Calculated properties

compound  symmetry  system  method  result
(100) pyrite-type RhSe2 surface  -  slab: large  the study of adsorption in BEEF-vdW (on RPBE's structures)  BEEF-vdW ensemble uncertainty in the O adsorption energy 0.14 eV; BEEF-vdW ensemble spread in ΔE_ads(OOH) 0.35 eV; standard deviation of E_ads(O) − E_ads(OOH) over the BEEF-vdW ensemble 0.23 eV
LaNiIrAs2  P4/nmm  (112) surface  the study of adsorption in BEEF-vdW (on RPBE's structures)  BEEF-vdW ensemble uncertainty in the O adsorption energy 0.26 eV; BEEF-vdW ensemble spread in ΔE_ads(CO) 0.14 eV; standard deviation of E_ads(O) − E_ads(CO) over the BEEF-vdW ensemble 0.36 eV
Ta8C7  Fm-3m  (100) surface, slab: large  the study of adsorption in BEEF-vdW (on RPBE's structures)  BEEF-vdW ensemble uncertainty in the O adsorption energy 0.38 eV
Ni7Pd5  C2/m  (001) surface  the study of adsorption in BEEF-vdW (on RPBE's structures)  BEEF-vdW ensemble uncertainty in the O adsorption energy 0.23 eV; BEEF-vdW ensemble uncertainty in the C adsorption energy 0.35 eV; Bayesian error estimate (BEEF-vdW) for the difference in carbon and oxygen adsorption energies 0.28 eV
Pd3Pt3Pb2Si  P-62m  (10-10) surface, slab: large  the study of adsorption in BEEF-vdW (on RPBE's structures)  BEEF-vdW ensemble uncertainty in the O adsorption energy 0.22 eV; BEEF-vdW ensemble spread in ΔE_ads(OH) 0.20 eV; standard deviation of E_ads(O) − E_ads(OH) over the BEEF-vdW ensemble 0.11 eV
(0001) trigonal RbTa8C4Se8 surface  P3m1  -  the study of adsorption in BEEF-vdW (on RPBE's structures)  BEEF-vdW ensemble uncertainty in the O adsorption energy 0.10 eV
LiPt4Sn7  P-43m  (111) surface, slab: large  the study of adsorption in BEEF-vdW (on RPBE's structures)  BEEF-vdW ensemble uncertainty in the O adsorption energy 0.63 eV; BEEF-vdW ensemble spread in ΔE_ads(CO) 0.14 eV; standard deviation of E_ads(O) − E_ads(CO) over the BEEF-vdW ensemble 0.70 eV
(001) orthorhombic YPd2Cu6Au4 surface  Immm  -  the study of adsorption in BEEF-vdW (on RPBE's structures)  BEEF-vdW ensemble uncertainty in the O adsorption energy 0.29 eV; BEEF-vdW ensemble spread in ΔE_ads(CO) 0.15 eV; standard deviation of E_ads(O) − E_ads(CO) over the BEEF-vdW ensemble 0.36 eV
(0001) trigonal Hf2CuB3 surface  P-3m1  slab: large  the study of adsorption in BEEF-vdW (on RPBE's structures)  BEEF-vdW ensemble uncertainty in the O adsorption energy 0.33 eV
(0001) hexagonal NbIr3 surface  P63/mmc  slab: large  the study of adsorption in BEEF-vdW (on RPBE's structures)  BEEF-vdW ensemble uncertainty in the O adsorption energy 0.17 eV; BEEF-vdW ensemble spread in ΔE_ads(CO) 0.17 eV; standard deviation of E_ads(O) − E_ads(CO) over the BEEF-vdW ensemble 0.28 eV
(001) tetragonal PbLa2Sb2Te2Se surface  P4/nmm  slab: large  the study of adsorption in BEEF-vdW (on RPBE's structures)  BEEF-vdW ensemble uncertainty in the O adsorption energy 0.46 eV
Y2Pd6B  R-3m  (10-11) surface, slab: large  the study of adsorption in BEEF-vdW (on RPBE's structures)  BEEF-vdW ensemble uncertainty in the O adsorption energy 0.21 eV